Simulation summary

gas-phase ion-pair formation e⁻ + P(OEt)3 → P(OEt)2⁺ + OEt⁻ + e⁻ by B2GP-PLYP-D3(BJ)//ωB97X-D3(BJ) (remark: not checked against measurements) => thermochemical threshold energy at 0 K 8.47 eV
gas-phase dissociative electron attachment e⁻ + GaH2(OEt) → GaH2⁻ + OEt by B2GP-PLYP-D3(BJ)//ωB97X-D3(BJ) (remark: not checked against measurements; a structure keeps a stray imaginary mode) => thermochemical threshold energy at 0 K 3.01 eV
gas-phase dissociative electron attachment e⁻ + Te(NMe2)(OH) → Te(OH) + NMe2⁻ by CCSD(T)//ωB97X-D3(BJ) (remark: not checked against measurements) => thermochemical threshold energy at 0 K 1.53 eV
the gas-phase dissociative ionization e⁻ + Si(OMe)2(OEt) → Si(OMe)2 + OEt⁺ (rearranged) + 2 e⁻ by B2GP-PLYP-D3(BJ)//ωB97X-D3(BJ) (remark: not checked against measurements) => thermochemical threshold energy at 0 K 9.12 eV
the gas-phase dissociative ionization e⁻ + GaHMe2 → GaMe2⁺ + H + 2 e⁻ by PBE0-D3(BJ)//ωB97X-D3(BJ) (remark: not checked against measurements) => thermochemical threshold energy at 0 K 9.19 eV
electron-impact cracking of BF(NH2) gas to BF⁺ + NH2 + 2e⁻ by B2GP-PLYP-D3(BJ)//ωB97X-D3(BJ) (remark: not checked against measurements) => thermochemical threshold energy at 0 K 14.31 eV
dissociative attachment of an electron to the isolated 1:1 tetrahydrofuran adduct of InF3 to give the InF3⁻ anion and free THF, thf: tetrahydrofuran by ωB97M-V//ωB97X-D3(BJ) (remark: not checked against measurements) => thermochemical threshold energy at 0 K -1.13 eV
gas-phase ion-pair formation e⁻ + ZnMePh → ZnMe⁺ + Ph⁻ + e⁻ by B2GP-PLYP-D3(BJ)//ωB97X-D3(BJ) (remark: not checked against measurements) => thermochemical threshold energy at 0 K 9.76 eV
gas-phase dissociative electron attachment e⁻ + As(NMe2)3 → As(NMe2)2 + NMe2⁻ by PBE0-D3(BJ)//ωB97X-D3(BJ) (remark: not checked against measurements) => thermochemical threshold energy at 0 K 1.91 eV
the gas-phase dissociative electron attachment e⁻ + SiMeCl → SiMe + Cl⁻ by r²SCAN-D4//ωB97X-D3(BJ) (remark: not checked against measurements) => thermochemical threshold energy at 0 K 0.94 eV
gas-phase ion-pair formation e⁻ + iBu → Me2C=CH2⁺ + H⁻ + e⁻, parent molecule: isobutyl radical by B2GP-PLYP-D3(BJ)//ωB97X-D3(BJ) (remark: not checked against measurements) => thermochemical threshold energy at 0 K 9.70 eV
TaHF + F⁻ channel of DEA to gaseous TaHF2 by PBE0-D3(BJ)//ωB97X-D3(BJ) (remark: not checked against measurements; a ground state's spin is unsure) => thermochemical threshold energy at 0 K 3.57 eV
gas-phase dissociative electron attachment e⁻ + AlH(OtBu) → AlH + OtBu⁻ by B2GP-PLYP-D3(BJ)//ωB97X-D3(BJ) (remark: not checked against measurements) => thermochemical threshold energy at 0 K 1.78 eV
TaClBr3 + Cl⁻ channel of DEA to gaseous TaCl2Br3 by PBE0-D3(BJ)//ωB97X-D3(BJ) (remark: not checked against measurements) => thermochemical threshold energy at 0 K 0.04 eV
the gas-phase dissociative electron attachment e⁻ + GeMe2F2 → GeMe2F⁻ + F by r²SCAN-D4//ωB97X-D3(BJ) (remark: not checked against measurements) => thermochemical threshold energy at 0 K 4.01 eV
dissociative electron attachment to gas-phase SiCl2(AsH3) yielding rearranged SiCl(AsH3)⁻ and Cl by PBE0-D3(BJ)//ωB97X-D3(BJ) (remark: not checked against measurements) => thermochemical threshold energy at 0 K 1.06 eV
the gas-phase dissociative ionization e⁻ + Hf(NMe2)(OH)3 → Hf(OH)3⁺ + NMe2 + 2 e⁻ by r²SCAN-D4//ωB97X-D3(BJ) (remark: not checked against measurements) => thermochemical threshold energy at 0 K 10.18 eV
gas-phase dissociative ionization e⁻ + SnMeI3 → SnMeI2 + I⁺ + 2 e⁻ by PBE0-D3(BJ)//ωB97X-D3(BJ) (remark: not checked against measurements) => thermochemical threshold energy at 0 K 12.90 eV
gas-phase dissociative electron attachment e⁻ + B(O)Me → BO⁻ + CH3 by B2GP-PLYP-D3(BJ)//ωB97X-D3(BJ) (remark: not checked against measurements) => thermochemical threshold energy at 0 K 2.39 eV
the gas-phase dissociative ionization e⁻ + AlH(NEtMe) → AlH⁺ + NEtMe + 2 e⁻ by ωB97M-V//ωB97X-D3(BJ) (remark: not checked against measurements) => thermochemical threshold energy at 0 K 10.46 eV
gas-phase ion-pair formation e⁻ + Al(NMe2) → Al⁺ + NMe2⁻ + e⁻ by r²SCAN-D4//ωB97X-D3(BJ) (remark: not checked against measurements) => thermochemical threshold energy at 0 K 9.29 eV
I-loss channel forming MoO2⁻ in DEA to gaseous MoO2I by B2GP-PLYP-D3(BJ)//ωB97X-D3(BJ) (remark: not checked against measurements) => thermochemical threshold energy at 0 K 1.52 eV
BCl3⁻ formation from gaseous BCl3(NH3) by electron-induced dipolar dissociation with loss of NH3⁺ by B2GP-PLYP-D3(BJ)//ωB97X-D3(BJ) (remark: not checked against measurements) => thermochemical threshold energy at 0 K 10.55 eV
the gas-phase dissociative ionization e⁻ + SeCl(OiPr) → SeCl⁺ + OiPr + 2 e⁻ by CCSD(T)//ωB97X-D3(BJ) (remark: not checked against measurements) => thermochemical threshold energy at 0 K 11.83 eV
gas-phase dissociative ionization e⁻ + B(CH2SiMe3)Cl2 → B(CH2SiMe3)Cl + Cl⁺ + 2 e⁻ by PBE0-D3(BJ)//ωB97X-D3(BJ) (remark: not checked against measurements) => thermochemical threshold energy at 0 K 18.12 eV
the gas-phase dissociative ionization e⁻ + GaMe2(nBu) → GaMe2⁺ + nBu + 2 e⁻ by PBE0-D3(BJ)//ωB97X-D3(BJ) (remark: not checked against measurements) => thermochemical threshold energy at 0 K 8.85 eV
gas-phase ion-pair formation e⁻ + HfMeF2 → HfMeF⁺ + F⁻ + e⁻ by r²SCAN-D4//ωB97X-D3(BJ) (remark: not checked against measurements) => thermochemical threshold energy at 0 K 10.49 eV
the gas-phase dissociative ionization e⁻ + SiMe2Cl → SiMe2⁺ + Cl + 2 e⁻ by r²SCAN-D4//ωB97X-D3(BJ) (remark: not checked against measurements) => thermochemical threshold energy at 0 K 11.59 eV
electron-impact ion-pair formation from gas-phase IrOF3 giving IrF3⁺ and O⁻ by PBE0-D3(BJ)//ωB97X-D3(BJ) (remark: not checked against measurements; includes a large, rough spin-orbit shift; a ground state's spin is unsure) => thermochemical threshold energy at 0 K 13.23 eV
F-loss channel forming Fe(CO)4⁻ in DEA to gaseous FeF(CO)4 by r²SCAN-D4//ωB97X-D3(BJ) (remark: not checked against measurements) => thermochemical threshold energy at 0 K 1.18 eV
gas-phase EI fragmentation ZrF2Cl + e⁻ → [ZrFCl]⁺ + F + 2e⁻ by r²SCAN-D4//ωB97X-D3(BJ) (remark: not checked against measurements) => thermochemical threshold energy at 0 K 14.08 eV
gas-phase dissociative ionization e⁻ + AlH2(NMe2) → AlH2 + NMe2⁺ + 2 e⁻ by ωB97M-V//ωB97X-D3(BJ) (remark: not checked against measurements; a ground state's spin is unsure; the ion is taken intact, though it has a lower isomer) => thermochemical threshold energy at 0 K 12.94 eV